{"compound": "hydroxylated (111) surface of bixbyite-type Y₂O₃ with a bridging OH coverage of 3.1 nm⁻²", "system": "surface Y atom (bonded to 6 O, and to Cl of the adsorbate; 0.9 Å below the adsorbate-free surface's top heavy atom) beside reacted MoO2Cl2 (split into ClMoO2 (on O and Y) and Cl (on Y)), θ = 0.52 nm⁻²", "method": "r2SCAN+rVV10", "remark": "other products may be lower", "length of the shortest yttrium–oxygen bond [Å]": 2.14, "distance from Y to its farthest bonded O neighbor [Å]": 2.57, "distance from surface Y to the bonded Cl atom of the adsorbate [Å]": 3.00}